We ran GGA-PBEsol on a (1 0 0)-oriented surface of orthorhombic SnSi4C [Imm2] (film 5.4 angstroms in thickness) and found that its DOS within ~0.2 eV of E_F is 0.377 states/eV per atom.
When a (0 1 0)-oriented surface of orthorhombic Ir3B2 (iridium boride) [Fdd2] (film 12.0 angstroms in thickness) is calculated with r²SCAN, the DOS within ~0.2 eV of E_F is 0.554 states/eV per atom.
We ran GGA-PBEsol on hexagonal EuHg3 intermetallic [P6_3/mmc] (remark: not the ground state; doubtful) and found that its DOS within ~0.2 eV of E_F is 1.016 states/eV per atom.
We ran optB88-vdW on a (1 0 0)-oriented surface of monoclinic Mo2Rh2Pt5 intermetallic [C2/m] (film 16.5 angstroms in thickness) and found that its DOS within ~0.2 eV of E_F is 0.956 states/eV per atom.